First-principles data

With PBEsol, we obtain for purple plague (AuAl₂) (#225) a formation energy of -0.46 eV/atom. As measured, AuAl2 (Fm-3m) has a formation enthalpy of -30.2 kcal/mol (298 K).
With PET-OMAD-S (machine-learned potential), we obtain for TaVWC2 (R3m) a formation energy of -0.44 eV/atom.
With LDA, we obtain for In₃As₂Sb (#156) a formation energy of -0.16 eV/atom.
Calculations on La2YScO6 (P3m1) with PBE yield a formation energy of -3.38 eV/atom.
Calculations on alpha-silicon nitride with revPBE (remark: doubtful: it includes the strain energy of another functional's geometry) yield a formation energy of -0.84 eV/atom. Experiment gives it a formation enthalpy of -828.9 kJ/mol (α).
With PBE+D3(BJ), we obtain for Cd4SSe2Te (P3m1) a formation energy of -0.50 eV/atom.
Calculations on GeC3 (P-4m2) with PBE yield a formation energy of 0.83 eV/atom.
With PBE, we obtain for ScBN₂ (#8) a formation energy of -0.99 eV/atom.
With SevenNet-l3i5+D3(BJ) (machine-learned potential), we obtain for strontium zirconate (#99) a formation energy of -3.28 eV/atom. In the lab, SrZrO3 (Pnma) shows a formation enthalpy of -1767.3 kJ/mol (298 K).
With SevenNet-0 (machine-learned potential), we obtain for Zn2GeO3 (P3m1) (remark: doubtful: it includes the strain energy of another functional's geometry) a formation energy of -1.22 eV/atom.
With PBEsol, we obtain for MoSnSi (#153) a formation energy of -0.08 eV/atom.
With PBE+D3(BJ), we obtain for PTaC₂ (#186) a formation energy of 0.33 eV/atom.
Calculations on ordered Y₃Sc₀.₅In₀.₅N₄ (#12) with LDA yield a formation energy of -1.90 eV/atom.
With PET-OMat-S (machine-learned potential), we obtain for Li2SnWTe6 (R3) a formation energy of -0.23 eV/atom.
With r2SCAN, we obtain for WCrO₆ (#4) a formation energy of -1.84 eV/atom.
Calculations on KNbSe₃ (#160) with MACE-MPA-0+D3(BJ) (machine-learned potential) yield a formation energy of -0.80 eV/atom.